Within ωB97M-V//ωB97X-D3(BJ), gaseous GeF4(thf) (name: tetrafluoro(tetrahydrofuran)germanium) is found to have a Ge 4s share of the extra electron's orbital in the fragmented anion of 38 %, a F 2p share of the extra electron's orbital in the fragmented anion of 35 %, a Ge 4p share of the extra electron's orbital in the fragmented anion of 20 %, a share of the extra electron's orbital in the fragmented anion that lies outside the free atoms' occupied shells of 5 % and a root-mean-square radius of the extra electron's orbital in the fragmented anion of 1.7 Å.
Within ωB97M-V//ωB97X-D3(BJ), gaseous GeF4(NH3) (name: amminetetrafluorogermanium) is found to have a Ge 4s share of the extra electron's orbital in the fragmented anion of 38 %, a F 2p share of the extra electron's orbital in the fragmented anion of 35 %, a Ge 4p share of the extra electron's orbital in the fragmented anion of 20 %, a share of the extra electron's orbital in the fragmented anion that lies outside the free atoms' occupied shells of 5 % and a root-mean-square radius of the extra electron's orbital in the fragmented anion of 1.7 Å.